DFT results

hafnium zirconium tungsten nitride (Hf2ZrW3N6) [P-6] by DFT-PBE (remark: doubtful: it includes the strain energy of another functional's geometry) → mixing energy relative to HfWN2 and ZrWN2 in the P-6 structure 1.714 meV atom⁻¹